DFT results

## Ti on amorphous ZrO2
r2SCAN with HSE06 band edges results
remark: a learned potential made the glass; doubtful
Schottky barrier Φ_p: 4.173 eV

## SiGe (100) with a Ti2In5 overlayer
r2SCAN with HSE06 band edges results
remark: this method failed its lab check
Schottky barrier Φ_n: 0.62 eV
Schottky barrier Φ_p: 0.42 eV

## Amm2 BaTiO3(010) on Ia-3 La2O3(110)
r2SCAN+rVV10 with HSE06 band edges results
valence-band edge of the film above that of the substrate: -0.28 eV
conduction-band edge of the film above that of the substrate: -1.67 eV

## Pt(001) on ZrO2(111) (baddeleyite structure)
r2SCAN+rVV10 results
interface distance d_int: 1.53 angstrom

## HfGa2 on GaN(0001)
r2SCAN with HSE06 band edges results
remark: this method failed its lab check
Schottky barrier Φ_n: 0.27 eV
Schottky barrier Φ_p: 2.89 eV

## Al0.1875Ga0.8125As0.3125P0.6875/GaP heterojunction, (001) orientation, at the in-plane lattice constant of GaP
HSE06 with spin–orbit coupling results
conduction-band edge of the second layer above that of the first layer: 0.105 eV
valence-band edge of the first layer above that of the second layer: 0.154 eV
calculated bandgap of the first layer: 1.959 eV
calculated bandgap of the second layer: 2.218 eV

## Td-MoTe2/1L HfSe2
r2SCAN+rVV10 with HSE06 band edges results
remark: this method failed a lab check: a barrier's change between two contacts, against spectra
Schottky barrier Φ_n: 0.234 eV
Schottky barrier Φ_p: 0.903 eV

## Cu(001) on TiN(001) (rock salt structure)
r2SCAN+rVV10 results
work of separation: 1.83 J m-2
adhesion work (no more than twice the surface energy of the metal): 1.83 J m-2
Young's contact angle: 95 deg
interface distance d_int: 2.34 angstrom

## VN (100) on CuAlS2 (110)
r2SCAN+rVV10 results
remark: this method failed a lab check: work of separation
work of separation: 0.79 J m-2

## monolayer WSe2 on Ru(11-20)
r2SCAN+rVV10 with HSE06 band edges results
remark: this method failed a lab check: a barrier's change between two contacts, against spectra
Schottky barrier Φ_n: 0.873 eV
Schottky barrier Φ_p: 0.877 eV

## Si (100) with a ZrGe2 overlayer
r2SCAN with HSE06 band edges results
Schottky barrier Φ_n: 0.37 eV
Schottky barrier Φ_p: 0.75 eV

## PtTe (0001) on HoRh (110)
r2SCAN+rVV10 results
work of separation: 1.94 J m-2
shortest distance across the interface: 2.59 angstrom
work function difference (film minus the substrate): 0.89 eV